Computed values

Crystal & Symmetry & Case & Functional & Remark & Surface energy [J/m²] & experiment \\
\hline
La₂Si₂As₂P₃H & P2₁, monoclinic & (101) face & DFT (r2SCAN) & - & 0.67 & - \\
OsSi7 & R-3 & (41-50) surface & DFT (r2SCAN) & - & 1.33 & - \\
tantalum carbide (TaC) & P6₃/mmc, hexagonal & (202̄1) face & DFT (r2SCAN) & - & 2.83 & TaC (phase not stated): mean surface energy = 1.29 J/m² (1373 K) \\
Y₂TiNb₃N₈ & Cm, monoclinic & (111̄) face & DFT (r2SCAN) & - & 1.67 & - \\
Cs₂CdGeTe₄ & I4̄2m, tetragonal & (100) face & r2SCAN+rVV10 & - & 0.29 & - \\
Pt₄Ge₃Sb₂Te₃ & P1̄, triclinic & (010) face & r2SCAN+rVV10 & - & 0.97 & - \\
Ra2Pb & Pnma & (201) surface & DFT (r2SCAN) & - & 0.54 & - \\
Si₃(BO₃)₄ & F4̄3c, cubic & (100) face & r2SCAN+rVV10 & - & 0.85 & - \\
RbAuZn₂ & R3m, rhombohedral & (0001) face & DFT (r2SCAN) & - & 0.33 & - \\
Cs2WO4 & Pnma & (001) surface & DFT (r2SCAN) & - & 0.21 & - \\
Pt₂TiO₆ & P4₂/mnm, tetragonal & (111) face & DFT (r2SCAN) & may be polar & 1.65 & - \\
LiAgAl2Te4 & I-4 & (110) surface & r2SCAN+rVV10 & - & 0.47 & - \\
thulium borate (TmBO₃) & C2/c, monoclinic & (301̄) face & DFT (r2SCAN) & - & 1.05 & - \\
Be₂GeN₂ & Cmc2₁, orthorhombic & (110) face & DFT (r2SCAN) & - & 1.33 & - \\
Zn2SnP2Te & I-4m2 & (116) surface & DFT (r2SCAN) & - & 0.61 & - \\
LiCuTe & F4̄3m, cubic & (111) face & DFT (r2SCAN) & - & 0.24 & - \\
Li₃NiIr₅Zn & Cm, monoclinic & (201) face, non-spin-polarized & DFT (PBEsol) & - & 1.75 & - \\
CsRbTlAsTe₃ & P2₁3, cubic & (110) face & r2SCAN+rVV10 & - & 0.26 & - \\
MnAg3 & Imma & (010) surface & DFT (r2SCAN) & - & 1.15 & - \\
YI₂ & I4/mmm, tetragonal & (001) face & r2SCAN+rVV10 & - & 0.15 & - \\
Cs₂TlAs₇ & P2₁2₁2₁, orthorhombic & (112) face & r2SCAN+rVV10 & - & 0.26 & - \\
HfZrCo2Sb2 & P-4m2 & (113) surface, no spin & DFT (r2SCAN) & - & 2.02 & - \\
CoGa & R-3 & (02-21) surface & DFT (r2SCAN) & - & 2.01 & - \\
Ga4SiS4 & I-4 & (130) surface & DFT (r2SCAN) & - & 0.65 & - \\
Sc₅Si₂S₃ & C2/m, monoclinic & (301) face & DFT (r2SCAN) & - & 0.77 & - \\
Cs₂CdGeSe₄ & C2/c, monoclinic & (100) face & r2SCAN+rVV10 & - & 0.33 & - \\
Cu₂ZnSiSe₃S & Cm, monoclinic & (010) face & DFT (r2SCAN) & - & 0.55 & - \\
Mo₂Tc & P3̄m1, trigonal & (101̄1) face & r2SCAN+rVV10 & - & 3.39 & - \\
tetrapalladium sulfide (Pd₄S) & P4̄2₁c, tetragonal & (112) face & DFT (r2SCAN) & - & 1.16 & - \\
niobium dioxide (NbO₂) & I4₁/amd, tetragonal & (101) face & DFT (r2SCAN) & - & 0.94 & - \\
YWB₄ & Pbam, orthorhombic & (010) face & r2SCAN+rVV10 & - & 3.00 & - \\
Na₃BaCa₃ & P6̄m2, hexagonal & (112̄0) face & DFT (r2SCAN) & - & 0.37 & - \\